At the PBEsol+SOC level, Y3Fe2Au (P4/mmm) (remark: doubtful: the cell's symmetry or starting geometry may have kept it from a lower structure) shows a total magnetic moment per atom of 0.6 μ_B/atom.